DFT results

Within PBEsol, La3NbO7 (Cmcm) (-1.2% uniaxial strain along [100]) is found to have a hole mass (harmonic mean over directions) of 2.224 m_e.